Computed values

Within PBEsol ΔSCF on r²SCAN+rVV10 geometries, a C atom (in C2H6HfN; bonded to 3 H and N; one of 2 alike) of the adsorbed product of the step O-H* + (O)2Hf(NMe2)2* → (O)3Hf(NMe2)* + HNMe2 (earlier: Hf(NMe2)4 binds at O-H and loses NMe2 as HNMe2, then the grafted group loses NMe2 as HNMe2 to another O-H) on hydroxylated (-111) face of monoclinic-phase HfO2 bearing 2.3 terminal and 2.3 bridging OH groups per square nanometer (coverage 0.76 per nm²) (remark: not checked against measurements; the product may have lower forms) is found to have a shift of the carbon 1s binding energy from that of carbon bonded to 3 H and one N in tetrakis(dimethylamino)hafnium vapour of -0.55 eV. the gas-phase dissociative ionization e⁻ + Hf(CH2tBu)Cl3 → HfCl3⁺ + CH2tBu + 2 e⁻ was studied in PBE0-D3(BJ)//ωB97X-D3(BJ) (remark: not checked against measurements), where its thermodynamic threshold energy at 0 K equals 10.94 eV. Within DFT-HSE06, the (V(Zn)–F(O)) defect complex in zincite (ZnO) (charge 0, spin 1/2, about C1 symmetry, nucleus: Zn with 4 O at 1.93 to 2.01 Å, 2.01 Å from the atom with the most spin) (remark: the isotropic part lacks core polarization) is found to have a smallest-magnitude principal value of the ⁶⁷Zn hyperfine tensor of -13.6 MHz, a middle ⁶⁷Zn A-tensor principal value (ordered by magnitude) of -20.0 MHz and a principal component of A(⁶⁷Zn) with the largest absolute value of -20.8 MHz. The reaction CH3O3S* → CH3* + O3S* at a full inhibitor layer of methanesulfonic acid (bound by MeSO3H → CH3SO3* + ½ H2; 5.7 per nm²) on bare Ru(0001) (1.57 nm² cell) was studied in transition-state theory on rev-vdW-DF2//r²SCAN+rVV10 (remark: r2SCAN+rVV10 missed its lab check on layers' densities and losses; a product that is written as adsorbed lies loose; faster ways of decomposing weren't searched; the product can fall back, so it assumes a further step that takes 1 s; the products may lie far above their lowest places), where its log₁₀ of the net reaction rate per surface site (s⁻¹) at 150 °C, side reactions ignored equals -12.5, its log₁₀ of the net reaction rate per surface site (s⁻¹) at 250 °C, side reactions ignored equals -10.1, its log₁₀ of the net reaction rate per surface site (s⁻¹) at 350 °C, side reactions ignored equals -8.5 and its log₁₀ of the net reaction rate per surface site (s⁻¹) at 450 °C, side reactions ignored equals -7.3.